First-principles data

RbAgThTeS₂ (Cmcm, orthorhombic), spin polarisation off by r²SCAN+rVV10 -> theoretical density 5.48 g/cm3, cohesive energy per atom 4.62 eV/atom
SrSi7N10 (Pc) by r2SCAN -> theoretical density 3.32 g/cm3, E_compound − E_competing phases 16 meV per atom, cohesive energy per atom 5.89 eV/atom
CsRbAg (R3m, rhombohedral) by r²SCAN+rVV10 -> theoretical density 2.77 g/cm3, E_compound − E_competing phases 168 meV per atom, cohesive energy per atom 1.43 eV/atom, DOS(E_F) 0.67 per eV per atom
Cs₂Pt (P6₃/mmc, hexagonal) by r²SCAN+rVV10 -> theoretical density 7.08 g/cm3, cohesive energy per atom 2.65 eV/atom
NaSiO(OH)₃ (R3̄, rhombohedral) by r²SCAN+rVV10 -> theoretical density 2.26 g/cm3, E_compound − E_competing phases 16 meV per atom, cohesive energy per atom 4.61 eV/atom
MnPdTeO₆ (P312, trigonal) by r²SCAN+U -> theoretical density 6.27 g/cm3, E_compound − E_competing phases 19 meV per atom
KLaCu₂Sb₂S₆ (Pmn2₁, orthorhombic) by r2SCAN -> theoretical density 4.29 g/cm3, E_compound − E_competing phases 6 meV per atom, cohesive energy per atom 3.91 eV/atom
Li₈ThTe₆ (R3̄, rhombohedral) by r²SCAN+rVV10 -> theoretical density 4.58 g/cm3, E_compound − E_competing phases 12 meV per atom, cohesive energy per atom 3.50 eV/atom